DFT results

1. SrNiSi3(100) (I4mm), 12.4 Å film: DFT (LDA) E_vac − EF 3.89 eV
2. 4H-silicon carbide (P63mc), Li at the Si position (site 1 of 2), 1 in 16: DFT (r2SCAN) (remark: doubtful: the moment doesn't fit the electron count, so bands are partly filled on this k-mesh) total magnetization of the cell 1.812 μB, maximum site-projected spin moment 0.225 μB
3. Cs3RbNa2As2 (P3m1): hybrid DFT (HSE06) enthalpy of mixing ΔH_mix from the P63/mmc end members Rb2NaAs and Cs2NaAs 3.254 meV/atom
4. Y3As2Bi(10-10) (P-3m1), 3.6 Å film: SevenNet-0 (machine-learned potential) surface formation energy 1.34 J/m²
5. ScIn2AlN4 (Amm2), neutral In interstitial, 32-atom cell: DFT (r2SCAN) maximum displacement of a host atom from its unrelaxed position 2.224 angstrom
6. CuGaGe(110) (F-43m), 8.2 Å film: r2SCAN+SOC E_vac − EF 4.57 eV
7. RuCoCu2Al6(11-20) (P3m1), 8.2 Å film: BLYP E_vac − EF 4.20 eV
8. Li3Ag2Cu (Amm2): DFT (r2SCAN) mean Li–neighbor distance (12 nearest neighbors) 2.791 angstrom
9. MgPtCuIn (F-43m): DFT (LDA) (remark: doubtful: it includes the strain energy of another functional's geometry) ΔHf -0.42 eV atom⁻¹
10. BaSrRu2Ir2O12 (C2): hybrid DFT (HSE06) (remark: doubtful) calculated band gap Eg 1.56 eV
11. ScHfP2(110) (I41/amd), 3.7 Å film: hybrid DFT (HSE06) (remark: doubtful) DOS near EF (about ±0.2 eV) 0.367 states/eV per atom
12. Hf8Co4Sn3Sb (Cm): r2SCAN+rVV10 DOS near EF (about ±0.4 eV) 0.672 states/eV per atom, enthalpy of mixing ΔH_mix from the P21/m end members Hf2CoSn and Hf2CoSb 0.666 meV/atom
13. Co3NiPt4Se16 (P1): r2SCAN+rVV10 DOS near EF (about ±0.4 eV) 0.288 states/eV per atom, enthalpy of mixing ΔH_mix from the P1 end members CoPtSe4 and NiPtSe4 -5.894 meV/atom
14. MgCdZn2Se4 (Pmm2), Hg at the Mg position, 1 in 4: hybrid DFT (HSE06) substitution energy 2.22 eV
15. molybdenum monoarsenide (MoAs) (P-6m2), (11-20) slab, 5.0 Å film: rMS-RPBEl DOS near EF (about ±0.2 eV) 0.428 states/eV per atom
16. Ag2HgSiSe4(100) (I-42m), 5.8 Å film: DFT (PBEsol) IP 5.64 eV